{"formula": "alpha-Al2O3", "sg": "R-3c", "case": "N(i) center, charge -1, atom: Al with 5 O at 1.86 to 2.04 Å and 1 N at 1.89 Å, 1.9 Å from the defect", "xc": "HSE06 ΔSCF on r2SCAN geometries", "remark": "such values missed their lab check, which had only other elements", "ΔBE(Al 2p) vs. defect-free bulk [eV]": -0.91}